| compound | method | remark | formation energy [eV/atom] |
|---|---|---|---|
| orthorhombic dicalcium stannide | r²SCAN | doubtful: it includes the strain energy of another functional's geometry | -0.76 |